Calculated properties

DFT-r2SCAN predicts that an As vacancy with added S near the Al2O3/As-terminated In0.5Ga0.5As(001) interface (d = 1.1 Å into In0.5Ga0.5As, interface 1: upper As-term. In0.5Ga0.5As(001)/Al2O3) (remark: one site in one model; shallow levels aren't counted) has a stable charge state across the In0.5Ga0.5As band gap of 1 e.